{"compound": "AlGa2Au4La", "space_group": "R-3m, No. 166", "method": "r2SCAN meta-GGA", "Fermi-level DOS including spin-orbit effects [per eV per atom]": 0.34}